Computed values

r²SCAN+rVV10 run on Ac3SiSe2 (Immm) finished: states at Fermi level with spin-orbit coupling = 0.31 per eV per atom